First-principles data

crystal	symmetry	system	theory	remark	result
3C-SiC	F-43m	Ta on Si's site, charge +1, no free-carrier scattering, 1e20 defects/cm³	PBEsol (partly with r2SCAN force constants) + T-matrix and Boltzmann transport	the same calculation in r2SCAN missed its lab check on dopants that give free carriers; from a small supercell, whose images affect the defect strongly	mean rate of pure mass-difference scattering of phonons by defects at 2 THz 3.7 ns⁻¹; mean rate of pure mass-difference scattering of phonons by defects at 3 THz 51 ns⁻¹; mean rate of pure mass-difference scattering of phonons by defects at 4 THz 690 ns⁻¹; mean rate of pure mass-difference scattering of phonons by defects at 6 THz 120 ns⁻¹; mean rate of pure mass-difference scattering of phonons by defects at 8 THz 65 ns⁻¹; mean rate of pure mass-difference scattering of phonons by defects at 12 THz 68 ns⁻¹
zinc-blende GeSi	F-43m	La on Ge's site, ordered model, charge -1, La relaxed off the site, like an interstitial beside a vacancy, no free-carrier scattering, 1e20 defects/cm³	PBEsol (partly with r2SCAN force constants) + T-matrix and Boltzmann transport	the same calculation in r2SCAN missed its lab check on dopants that give free carriers; from a small supercell, whose images affect the defect strongly; the real, disordered material conducts heat much less well; rough, as an atom is too loosely held to be harmonic	mean rate of pure mass-difference scattering of phonons by defects at 0.5 THz 0.010 ns⁻¹; mean rate of pure mass-difference scattering of phonons by defects at 1 THz 0.21 ns⁻¹; mean rate of pure mass-difference scattering of phonons by defects at 1.5 THz 1.8 ns⁻¹; mean rate of pure mass-difference scattering of phonons by defects at 2 THz 22 ns⁻¹; mean rate of pure mass-difference scattering of phonons by defects at 3 THz 27 ns⁻¹; mean rate of pure mass-difference scattering of phonons by defects at 4 THz 22 ns⁻¹